With PBEsol on HSE06+D3(BJ) geometries, we obtain for an O vacancy (charge 0; 1.5 Å into the amorphous HfO2 from the interface; nearest its centre are Hf at 1.9 Å, Hf at 2.0 Å and O at 2.1 Å) in a stack of amorphous HfO₂ on single-layer WSe₂ (remark: atoms' shifts narrowly missed their lab check; one small model of the interface) an initial-state O 1s binding-energy shift caused by the defect (one atom 2.8 Å from the defect's centre) of 0.26 eV, an initial-state O 1s binding-energy shift caused by the defect (mean over 2 atoms 3.1 Å from the defect's centre) of 0.03 eV, an initial-state O 1s binding-energy shift caused by the defect (one atom 3.4 Å from the defect's centre) of 0.01 eV, an initial-state Se 3d binding-energy shift caused by the defect (one atom 3.5 Å from the defect's centre) of -0.01 eV, an initial-state O 1s binding-energy shift caused by the defect (one atom 3.6 Å from the defect's centre, the lower in value of 2 sorts there) of -0.20 eV and an initial-state O 1s binding-energy shift caused by the defect (one atom 3.6 Å from the defect's centre, the higher in value of 2 sorts there) of 0.08 eV. With r2SCAN+rVV10, we obtain for the reaction WCl5 → WCl4* + Cl* (dissociative adsorption) on bare Ti(0001) (1.19 nm² cell) (remark: not checked against measurements; r2SCAN+rVV10's magnetism here may be an artefact) a reaction energy (from the separated reactants to the product) of -8.40 eV and a reaction energy (from the separated reactants to the product, at the best site found) of -9.74 eV. With r2SCAN+rVV10, we obtain for the ligand transfer F* + Ga(NMe2)3 → NMe2* + GaF(NMe2)2, which hands NMe2 to a top Si atom (originally bonded to 3 O and 1 F) on F-covered amorphous SiO₂ (4.1 F atoms/nm²) (1.45 nm² supercell) (remark: one patch of a glass that a learned potential made; the saddle may be that of another motion; the surface is metastable, as it has a lower form) a zero-point correction to the activation barrier (from the adsorbed state) of -0.03 eV and a zero-point correction to the transition-state energy (relative to the separated reactants) of 0.03 eV. Calculations on interstitial B at the Σ9 (221)[1-10] symmetric tilt grain boundary in fluorite CoSi2 (solute concentration per unit boundary area: 0.79 nm⁻²) with GGA-PBEsol (remark: not checked against measurements; the solute's site lies off the boundary plane) yield a segregation energy from the same sort of site in bulk CoSi2 (negative if bound) (most stable site) of -0.01 eV. Calculations on Rh on Zr's site in ZrSiO4 (I41/amd) (in the growth that favours it most, with chemical potentials relative to the elements of -0.32 eV for Rh and -8.92 eV for Zr) with r2SCAN with HSE06 band edges (remark: not checked against measurements) yield a formation energy with Fermi level at valence band top (charge +2) of 1.81 eV, a formation energy with Fermi level at valence band top (charge +1) of 2.45 eV, a formation energy with Fermi level at valence band top (charge 0) of 3.56 eV, a formation energy with Fermi level at valence band top (charge -1) of 5.61 eV, a formation energy with Fermi level at valence band top (charge -2) of 9.88 eV and a formation energy with Fermi level at valence band top (charge -3) of 15.68 eV. Calculations on WOCl₂(OH)₃²⁻ (aq) (S = 1/2 state in an octahedral environment) with B3LYP-D4/C-PCM with 12 explicit outer waters yield a mean bond length from W to Cl of 2.572 Å, a mean bond length from W to oxo of 1.752 Å, a mean bond length from W to hydroxide of 2.003 Å, a number of hydrogen bonds donated to the outer waters of 2 and a number of hydrogen bonds accepted from the outer waters of 10. Calculations on an In atom (neighbours O at 2.05, 2.17, 2.17 and 2.28 Å; H at 1.77 Å; nearest metal Zn at 2.99 Å; 1.77 Å from the defect) at an O vacancy with one H 2.2 Å away (charge -1; as H on metal; the missing O was bonded to 3 In and 1 Ga; the metals nearest to the vacant site are Ga at 1.6 Å, In at 2.2 Å, In at 2.5 Å, In at 2.5 Å and Ga at 3.4 Å) in a-In–Ga–Zn–O with cation ratio In:Ga:Zn = 2:1:2 with LAK ΔSCF on r2SCAN geometries (remark: not checked against measurements; a learned potential made the glass; it may ionize in a larger cell; metals trap two of the electrons, and in HSE06 such forms are almost never as stable as charge +1; without the cell's charged background, about 0.2 eV higher per unit of positive charge) yield a core-level In 3d binding-energy shift (relative to its element's mean in the defect-free film) of -0.12 eV. Calculations on the gas-phase protolysis Mo((CH3)3CN)2Cl2 + HCOOH → Mo((CH3)3CN)2(HCOO)Cl + HCl with ωB97X-D3(BJ) yield an activation entropy at 298 K and 1 bar (from separated reactants, singlet path) of -179.1 J/(mol K) and a zero-point contribution to the activation enthalpy (from separated reactants, singlet path) of -6.7 kJ/mol. With r²SCAN, we obtain for an In atom (bonded to 5 O; to 6 O without the defect; 1.98 Å from the defect) at an O vacancy with one H 4.3 Å away (charge -1; as H on metal; the missing O was bonded to 2 In and 1 Ga; the metals nearest to the vacant site are In at 1.8 Å, In at 2.0 Å, In at 2.2 Å, In at 2.3 Å and In at 3.8 Å) in a-In-Ga-O (cation ratio In:Ga = 2:1) (remark: not checked against measurements; a learned potential made the glass; it may ionize in a larger cell; metals trap two of the electrons, and in HSE06 such forms are almost never as stable as charge +1; without the cell's charged background, about 0.2 eV higher per unit of positive charge; with the core hole its sign may differ) an initial-state In 1s binding-energy shift (relative to its element's mean in the defect-free film) of 0.25 eV and an initial-state In 1s binding-energy shift (relative to the same atom without the defect) of 0.35 eV. With PBE0-D3(BJ) on r2SCAN+rVV10 geometries, we obtain for the reaction Si-CH3 + CH3OH → Si-OCH3 + CH4 of one molecule with one Si-CH3 bond in amorphous organosilicate dielectric (SiCOH) averaging 0.33 methyl groups per silicon atom (simulated as Si₃₀C₁₀O₅₅H₃₀) (single typical site: bond length 1.84 Å, Si under attack with 3 O and 1 C neighbors, departing C with 3 H and 1 Si neighbors and angles to the bond of 109°, 111° and 112°) (remark: not checked against measurements; the glass is a bond-switching model) an energy of the molecule beside the bond before it reacts (relative to the free gas and the empty glass) of -0.36 eV. With r2SCAN with semicore states, we obtain for an In atom (bonded to 5 O at 2.01 to 2.26 Å) in amorphous In-Ga oxide (In:Ga = 1:2) (defect-free, quenched sample 4) (remark: such values missed their lab check, which had only other elements; a learned potential made the glass) a quadrupole coupling C_Q of ¹¹⁵In of -312 MHz. With r2SCAN ΔSCF, we obtain for the N_O–Ca_Hf complex in baddeleyite-type hafnium(IV) oxide (charge +3, on the O site with 3 Hf at 2.04 to 2.14 Å, atom: Ca with 6 O at 2.17 to 2.43 Å, part of the defect) (remark: such values missed their lab check, which had only other elements) a core-level Ca 2p binding-energy shift (relative to Ca on Hf's site at charge -2) of 1.83 eV, an initial-state part of the Ca 2p shift (relative to Ca on Hf's site at charge -2) of 1.81 eV and a final-state (screening) part of the Ca 2p shift (relative to Ca on Hf's site at charge -2) of 0.02 eV. With r2SCAN+rVV10//rev-vdW-DF2, we obtain for CN on the (100) surface of iridium (remark: the same calculation in rev-vdW-DF2 missed its lab check) a formation energy (against CH4(g), NH3(g) and H2(g)) of 1.71 eV. With rev-vdW-DF2, we obtain for an ordered monolayer of the carboxylic acid C3H6O2 (R-COOH → RCOO* + ½ H2, R = ethyl) on bare NiAl(110) (remark: this kind of calculation missed its lab check) a packing density with the lowest energy per molecule (out of 3.46 and 4.33) of 4.33 molecules/nm². Calculations on the band of the O-H stretch of hydrogen-bonded OH bonded to two Zr (the lower in wavenumber of 2 such; one mode per cell) at the reacting site after the step O-H* + SiMe3(NMe2) → O-SiMe3* + HNMe2 on hydroxylated (001) surface of monoclinic ZrO₂ with 7.5 bridging OH groups per nm² (1.1 nm² surface cell) with rev-vdW-DF2 (remark: not checked against measurements; the product may have lower forms) yield an infrared intensity (per cell, field normal to the surface) of 3.8 km/mol. With r2SCAN molecular dynamics, we obtain for a knocked-on oxygen atom in InGaZnO₄ (indium gallium zinc oxide) (layered Ga/Zn-ordered structure (b < a < c), PKA bonded to 1 Ga and 3 In, 182-atom supercell at 0 K, recoil along [1 -0.25 -0.31], 65° from aiming at a bonded neighbour, passing 0.7 Å from the O atom 4.5 Å ahead) (remark: may be off, as a trajectory didn't conserve energy well) a farthest excursion of the struck atom (after a recoil of 13.1 eV) of 3.95 Å.